Q: What does RPA, on RPBE's structures give for a (101)-oriented PdAu2 surface (Immm) (sites: 1)?
A: The adsorption energy of OH in the random phase approximation is 1.18 eV.

Q: What does r²SCAN give for GdAl35N36 (P3m1) (remark: the magnetic order is undecided)?
A: The maximum on-site magnetic moment is 6.78 μ_B, the magnetization is 0.11 T and the energy of the lowest non-ferromagnetic order relative to the ferromagnetic state is 0.0 meV per magnetic atom.

Q: What does HSE give for Ba5Zn3O (P4/nmm)?
A: The computed VBM–CBM gap is 0.00 eV.

Task: estimate the r²SCANh result for Sr23CuW7ReO48 (P1).
Answer: heat of formation -2.87 eV/atom

Task: estimate the HSE result for Zn5O4S (Cmc21).
Answer: computed smallest direct gap 2.56 eV

Q: What does r²SCAN+rVV10 give for Bi26MnThAsSe18S2 (P1)?
A: The mass per unit volume is 8.10 g/cm3, the formation energy with respect to competing phases is 54 meV atom⁻¹, the cohesive energy is 3.12 eV/atom and the electronic density of states at the Fermi level N(E_F) is 0.16 per eV per atom.

Task: estimate the r²SCAN result for SnPO4 (C2).
Answer: modulus of rigidity 28 GPa and elastic modulus (E) 66 GPa

Q: What does r²SCAN+rVV10 give for LiZnGaSi3S3 (P2/m)?
A: The mass per unit volume is 3.00 g/cm3, the formation energy with respect to competing phases is 26 meV atom⁻¹ and the cohesive energy is 4.05 eV/atom.

As measured, Er2S3 (monoclinic, P21/m) has a band gap of 2.58 eV (single crystal).
Task: estimate the HSE result for Er2S3 (Pnma) (remark: 4f levels left out).
Answer: computed smallest direct gap 1.38 eV

Task: estimate the the study of a defect (r²SCAN, along one configuration coordinate) result for oxygen-site nitrogen in LaAu3O6 (P21/m).
Answer: room-temperature spectral width of the acceptor emission 0.36 eV and Huang–Rhys parameter S of the defect center 7.1

Task: estimate the r²SCAN result for TiPd4Zn3 (Im-3m).
Answer: modulus of rigidity 32 GPa and elastic modulus (E) 91 GPa

Task: estimate the HSE result for Rb3In4I7 (R3).
Answer: heat of formation -0.99 eV/atom